First-principles data

1. Cl<sub>11</sub>CsHg<sub>5</sub>(1 1 -1) slab (C2/m, no. 12), top layer half a plane of CsCl<sub>2</sub>, then Cl: r2SCAN+rVV10 isotropic part of the surface stress tensor (positive for tension) 0.1 N/m
2. C15 HfW2 (Fd-3m), (100) surface, ending in half a plane of W over Hf: DFT (r2SCAN) isotropic part of the surface stress tensor (positive for tension) 3.0 N/m
3. In<sub>5</sub>Ti<sub>2</sub>(1 0 0) slab (P4/mbm, no. 127), top layer half a plane of In, then In and Ti: DFT (r2SCAN) isotropic part of the surface stress tensor (positive for tension) 1.2 N/m
4. BiGeTe3 (P-31m), (10-12) surface, ending in Te over Te, BiGe, Te and Te: r2SCAN+rVV10 isotropic part of the surface stress tensor (positive for tension) 0.2 N/m
5. ScPtSi (Pnma), (100) surface, ending in half a plane of Sc over PtSi: DFT (r2SCAN) isotropic part of the surface stress tensor (positive for tension) 0.6 N/m
6. CuO<sub>6</sub>Ru<sub>2</sub>(1 0 1) slab (P4<sub>2</sub>/mnm, no. 136), top layer O, then RuO: DFT (r2SCAN) isotropic part of the surface stress tensor (positive for tension) -1.4 N/m
7. AgCuIn<sub>2</sub>S<sub>4</sub>(1 0 2) slab (I-42m, no. 121), top layer S, then AgCuIn<sub>2</sub>S<sub>2</sub>: DFT (r2SCAN) isotropic part of the surface stress tensor (positive for tension) 0.2 N/m
8. CdCo<sub>3</sub>N(1 1 1) slab (Pm-3m, no. 221), top layer half a plane of N, then Co<sub>3</sub>Cd: DFT (r2SCAN) isotropic part of the surface stress tensor (positive for tension) 2.0 N/m